Formula & Space group & Case & Functional & Result \\
\hline
rhombohedral Sb2Te3 & R-3m & interstitial B & DD-RSH-CAM & distance from the B atom to its nearest neighbour, Te (charge +3) 2.28 Å; distance from the B atom to its nearest neighbour, Te (charge +1) 2.29 Å \\
trigonal Te & P3121 & B on Te's site & r2SCAN+rVV10 & distance from the B atom to its nearest neighbour, Te (charge -1) 2.13 Å; displacement of the B atom from the lattice site (charge -1) 1.15 Å; distance from the B atom to its nearest neighbour, Te (charge -3) 2.27 Å; displacement of the B atom from the lattice site (charge -3) 1.11 Å \\